DFT results

Task: estimate the HSE06 on r²SCAN geometries result for Ge-substituted AlP (F-43m, 3.12% Ge occupancy on the P site, 7.6×10²⁰ cm⁻³) (periodic dopant array, charge state q = 0, cell fixed to the undoped r2SCAN lattice, local symmetry -43m, no SOC) (remark: not checked against measurements; another form is close in energy, and other methods may prefer it; its carriers are neither clearly free nor bound; the valence band edge is ill-defined).
Answer: calculated ⟨EIB⟩ − EV of the lowest minority-spin gap impurity band 0.08 eV, calculated low-energy edge of the first minority-channel impurity band in the forbidden gap, referenced to the valence band edge 0.05 eV, calculated upper edge of the lowest minority-spin in-gap impurity band above the VBM 0.53 eV, electron filling of the lowest-energy minority-spin impurity band in the bandgap 100 %, Ge-projected weight of the lowest spin-minority gap impurity band 36 % and fraction of the lowest minority-spin in-gap impurity band localized on the neighbors of Ge 20 %